According to HSE06, a Ga vacancy near the interface of SiO2 on GaN(1-100) (4.3 Å into the GaN from interface 2, at a site bonded to 4 N) (remark: one site in one model; a metastable level; the defect moves or rebonds away from this site; not converged with the cell's size; this method missed its lab check) has a defect transition level above the valence band of GaN for charge +2 → +1, without lattice relaxation after the transition of 1.90 eV, a Franck-Condon shift in the final state of the +2 → +1 charge transition of 1.01 eV, a defect transition level above the valence band of GaN for charge +1 → +2, without lattice relaxation after the transition of 0.03 eV, a Franck-Condon shift in the final state of the +1 → +2 charge transition of 0.86 eV and a ΔQ between the relaxed geometries of charge states +2 and +1 of 4.4 amu^½ Å.
At the HSE06 level, a Ga vacancy near the interface of Al2SiO5 on GaN(0001) (6.1 Å into the GaN from interface 1, the Ga face, (0001), of GaN against Al2SiO5, at a site bonded to 4 N) (remark: one site in one model; this method missed its lab check) shows a defect transition level above the valence band of GaN for charge -2 → -3, without lattice relaxation after the transition of 2.98 eV, a Franck-Condon shift in the final state of the -2 → -3 charge transition of 0.71 eV, a defect transition level above the valence band of GaN for charge -3 → -2, without lattice relaxation after the transition of 1.69 eV, a Franck-Condon shift in the final state of the -3 → -2 charge transition of 0.58 eV and a ΔQ between the relaxed geometries of charge states -2 and -3 of 1.9 amu^½ Å.